Simulation summary

* Cs3Li2GeAsP2 (P-1, #2): HSE theoretical Eg^dir 1.80 eV, theoretical fundamental gap including spin–orbit effects 1.73 eV
* Bi3Sc3Mo2Se13 (P312, #149): HSE06+D3 theoretical Eg^dir 1.60 eV, theoretical fundamental gap including spin–orbit effects 0.85 eV, calculated density 6.58 g cm⁻³, signed distance to the hull of all other phases (positive above) 71 meV/atom